Simulation summary

According to rev-vdW-DF2, SiCl4 adsorbed on Si-terminated tetragonal MoSi2(112) precovered with 3.2 CH per nm² (1.24 nm² cell) has a Cl-Si bond length within the adsorbate of 2.04 Å.